Computed values

transition-state theory on HSE06-D3(BJ)//r²SCAN+rVV10 gives the reaction O-H* + GaMe3 → O-GaMe2* + CH4 (first ligand exchange) on SiO2(101) surface (α-cristobalite) bearing 4.9 OH/nm² as single silanols (1.63 nm² slab cell) (remark: r2SCAN+rVV10 missed its lab check on barriers) a base-10 logarithm of the per-site rate (s⁻¹, per free site) of barrier crossing from the gas at 1 Torr and 100 °C of 1.4, a base-10 logarithm of the per-site rate (s⁻¹, per free site) of barrier crossing from the gas at 1 Torr and 200 °C of 1.2, a base-10 logarithm of the per-site rate (s⁻¹, per free site) of barrier crossing from the gas at 1 Torr and 300 °C of 1.1, a base-10 logarithm of the per-site rate (s⁻¹, per free site) of barrier crossing from the gas at 1 Torr and 400 °C of 1.1, a log10 of the rate coefficient in s⁻¹ for crossing the barrier out of the adsorbed state at 100 °C of 3.8 and a log10 of the rate coefficient in s⁻¹ for crossing the barrier out of the adsorbed state at 200 °C of 5.8.

transition-state theory on HSE06-D3(BJ)//r²SCAN+rVV10 with a ωB97M-V cluster correction gives the reaction SiH2Cl2(g) → SiHCl2* + H* (dissociative adsorption) at the two atoms of one dimer (bare Si and bare Si) on otherwise Cl-covered Si(001)-2×1 (2.36 nm² cell) (remark: r2SCAN+rVV10 missed its lab check on barriers) a base-10 logarithm of the per-site rate (s⁻¹, per free site) of barrier crossing from the gas at 1 Torr and 400 °C of 2.3, a base-10 logarithm of the per-site rate (s⁻¹, per free site) of barrier crossing from the gas at 1 Torr and 600 °C of 2.1, a base-10 logarithm of the per-site rate (s⁻¹, per free site) of barrier crossing from the gas at 1 Torr and 800 °C of 2.0, a base-10 logarithm of the per-site rate (s⁻¹, per free site) of barrier crossing from the gas at 1 Torr and 1000 °C of 1.9, a log10 of the rate coefficient in s⁻¹ for crossing the barrier out of the adsorbed state at 400 °C of 8.2 and a log10 of the rate coefficient in s⁻¹ for crossing the barrier out of the adsorbed state at 600 °C of 9.1.

transition-state theory on HSE06-D3(BJ)//r²SCAN+rVV10 with a ωB97M-V cluster correction gives the etch step (*Ge)(*GeH)(*Si)Si(OH) + H2O(g) → (*GeH)(*Si)Si(OH)2 + *GeH (H2O breaking the Si-Ge back bond) on Si0.5Ge0.5(100) with Si–OH and Ge–H on every dimer, alternating between the two sides of the row (target Si bound before the step to O at 1.66 Å, another Si at 2.36 Å and two Ge neighbours at 2.39 and 2.47 Å, 2.39 Å bond severed, in-plane cell area 1.22 nm²) (remark: r2SCAN+rVV10 missed its lab check on barriers; one random arrangement of the alloy) a log10 reaction rate (s⁻¹ per free site, from gas, 1 Torr, 25 °C) of -15.6, a log10 reaction rate (s⁻¹ per free site, from gas, 1 Torr, 250 °C) of -8.4, a log10 reaction rate (s⁻¹ per free site, from gas, 1 Torr, 600 °C) of -4.5, a common logarithm of the rate coefficient in s⁻¹ for crossing the barrier from the adsorbed state at 25 °C of -14.3, a common logarithm of the rate coefficient in s⁻¹ for crossing the barrier from the adsorbed state at 250 °C of -3.1 and a common logarithm of the rate coefficient in s⁻¹ for crossing the barrier from the adsorbed state at 600 °C of 2.9.